Calculated properties

formula & symmetry & system & theory & result \\
\hline
Hg$_{2}$H & No. 164 & on the lattice of Ag2H & DFT (LDA) & average nearest-neighbor distance 2.110 Å; mean distance d$_{avg}$ of the 3 nearest atoms from the Hg site 2.110 Å \\
cubic caesium lead bromide & No. 221 & +1.8% shear strain between [110] and [001] & DFT-PBEsol & average nearest-neighbor distance 3.171 Å; shortest Pb–X distance (X in the first shell) 2.933 Å; maximum first-shell bond length around lead 2.933 Å \\
In6P5As & Pm & +3% biaxial strain in the (001) plane, other dimensions held & DFT-PBEsol & average nearest-neighbor distance 2.587 Å; shortest In–X distance (X in the first shell) 2.573 Å; maximum first-shell bond length around indium 2.668 Å \\
ordered MoS0.5Se0.5Te & P3m1, trigonal & +1.5% biaxial strain in (0001), no Poisson relaxation & PBE+D3(BJ) & average nearest-neighbor distance 2.593 Å; shortest Se–X distance (X in the first shell) 2.563 Å; maximum first-shell bond length around selenium 2.563 Å \\
MgSr2TeO6 & Fm-3m & on the lattice of MgBa2TeO6 & DFT (r2SCAN) & average nearest-neighbor distance 2.147 Å; mean distance d$_{avg}$ of the 12 nearest atoms from the Sr site 2.879 Å \\
SiCO$_{4}$ & No. 4 & +2.4% biaxial strain in the (001) plane, other dimensions held & DFT-PBEsol & average nearest-neighbor distance 1.456 Å; shortest O–X distance (X in the first shell) 1.372 Å; maximum first-shell bond length around oxygen 1.630 Å \\
AlIn$_{3}$P$_{4}$ & No. 25 & on the lattice of In3AlAs4 & DFT-PBEsol & average nearest-neighbor distance 2.541 Å; mean distance d$_{avg}$ of the 4 nearest atoms from the P site 2.592 Å \\
HgTlPt$_{2}$Mg$_{2}$Si$_{2}$ & No. 156 & +2.4% biaxial strain in the (0001) plane, other dimensions held & DFT-PBE & average nearest-neighbor distance 2.711 Å; shortest Tl–X distance (X in the first shell) 3.213 Å; maximum first-shell bond length around thallium 4.078 Å \\